We ran optB88-vdW//rev-vdW-DF2 on the reaction IrH(PF3)4(g) + SiH4(g) → IrSi(s) + 4 PF3(g) + 5/2 H2(g) (remark: this method missed its lab check, putting depositions too far uphill) and found that its electronic reaction energy is 0.59 eV, its reaction free energy with each gas at 1 bar (200 °C) is -2.83 eV, its reaction free energy with each gas at 1 bar (300 °C) is -3.47 eV and its reaction free energy with each gas at 1 bar (400 °C) is -4.11 eV.
When wurtzite AlN co-doped with Sr (8.33% of cation sites) and Sn (8.33% of cation sites) (zero stress, one Al$_{40}$Sr$_4$Sn$_4$N$_{48}$ special quasirandom structure (SQS)) is calculated with r2SCAN+rVV10, the static permittivity perpendicular to c (at fixed strain) is 8.90 and the static permittivity along c (at fixed strain) is 11.02.
When a single oxygen vacancy near the interface between (100)-oriented orthorhombic Hf$_{0.5}$Zr$_{0.5}$O$_2$ and the amorphous SiO$_2$ beneath it (0.7 Å into the orthorhombic Hf0.5Zr0.5O2 from interface 1, total charge +1, reaction: H in the O vacancy → the vacancy + H on a nearby anion) is calculated with DFT (r2SCAN) (remark: one path at one site in one model; only H's modes are counted; not checked against measurements), the zero-point correction to the forward barrier (with hydrogen) is 0.032 eV, the zero-point correction to the forward barrier (with deuterium) is 0.022 eV, the zero-point correction to the reverse barrier (with hydrogen) is -0.071 eV, the zero-point correction to the reverse barrier (with deuterium) is -0.051 eV, the zero-point correction to the reaction energy (with hydrogen) is 0.103 eV and the zero-point correction to the reaction energy (with deuterium) is 0.073 eV.
When the gas-phase dissociative ionization e⁻ + SiI(NMe2)3 → Si(NMe2)3⁺ + I + 2 e⁻ is calculated with PBE0-D3(BJ)//ωB97X-D3(BJ) (remark: not checked against measurements), the thermochemical threshold energy at 0 K is 8.54 eV.
We ran ωB97M-V//ωB97X-D3(BJ) on the gas-phase reaction SiCl3(CH2CH2CH3) + SiF(OH)(OSiH3)2 → SiCl2(CH2CH2CH3)(OSiF(OSiH3)2) + HCl (second reactant: a molecular model of a silanol beside a fluoride; surface modeled: silica) and found that its Eckart tunneling factor at the highest transition state (100 °C) is 1, its Eckart tunneling factor at the highest transition state (200 °C) is 1, its Eckart tunneling factor at the highest transition state (300 °C) is 1 and its Eckart tunneling factor at the highest transition state (400 °C) is 1.
When MoNiP [P$\bar{6}$2m, #189] (after r2SCAN structural relaxation) is calculated with DFT (r2SCAN), the mean Fermi velocity is 2.39 ×10⁵ m/s.
We ran DFT (r2SCAN) on substitutional vanadium in diamond cubic Si [Fd$\bar{3}$m, #227] and found that its distance from the V atom to its nearest neighbour, Si (charge -1) is 2.41 Å and its displacement of the V atom from the lattice site (charge -1) is 0.11 Å.
We ran transition-state theory on r2SCAN+rVV10 on bis(tert-butylimido)bis(dimethylamido)molybdenum adsorbed on amorphous Al2O3 with 7.2 OH per nm² (2.22 nm² cell, gas at 10 Pa) (remark: not checked against measurements; includes a surface proton's move; one patch of a glass that a learned potential made; the slab has a lower form) and found that its log10 of the equilibrium fractional coverage by the intact molecule, ignoring reactions (250 °C) is -4.2.
When phosphorus replacing silicon paired with a carbon interstitial in 4H-SiC [P6$_3$mc, #186] (4H polytype, charge +1, Cs symmetry, local vibrational mode: the 2nd highest of 4, mainly a stretch of C-P) is calculated with DFT (r2SCAN) (remark: the ground state's spin is unsure), the harmonic wavenumber is 1039 cm-1 and the harmonic wavenumber (¹³C in place of ¹²C at a C 1.36 Å from the defect's C) is 1008 cm-1.
When the Rb + Cs system (two neutral atoms in free space) (lowest-energy state found, zero impact parameter, as a function of c.m. collision energy) is calculated with scalar-relativistic LDA (remark: not checked against measurements), the distance of closest approach (at 1 eV) is 2.688 Å, the distance of closest approach (at 3 eV) is 2.375 Å, the distance of closest approach (at 10 eV) is 2.005 Å, the distance of closest approach (at 30 eV) is 1.659 Å, the distance of closest approach (at 100 eV) is 1.282 Å and the distance of closest approach (at 300 eV) is 0.968 Å.
When LaOs$_2$B$_2$ [Fddd, #70] (r2SCAN-relaxed structure, a < b < c) is calculated with LAK + Boltzmann transport with a constant relaxation time (remark: the same calculation in r2SCAN missed its lab check on Hall coefficients for a constant mean free path; the mean Hall coefficient's sign depends on the scattering that is assumed; so anisotropic that a polycrystal's value can lie far from the mean), the ordinary weak-field Hall coefficient at 295 K (negative if electron-like) (field along a) is -3.79 ×10⁻¹⁰ m³/C, the ordinary weak-field Hall coefficient at 295 K (negative if electron-like) (field along b) is -2.45 ×10⁻¹⁰ m³/C, the ordinary weak-field Hall coefficient at 295 K (negative if electron-like) (field along c) is -0.475 ×10⁻¹⁰ m³/C and the ordinary weak-field Hall coefficient at 295 K (negative if electron-like) (averaged over directions) is -2.24 ×10⁻¹⁰ m³/C.
We ran optB88-vdW//rev-vdW-DF2 on Hf(NH$_2$)(HI)I$_3$ adsorbed on the Hf/N-terminated HfN(100) surface (remark: the same calculation in rev-vdW-DF2 missed its lab check; the program warned about an electronic state) and found that its formation energy (against Hf(s), HI(g), NH3(g) and H2(g)) is -9.92 eV.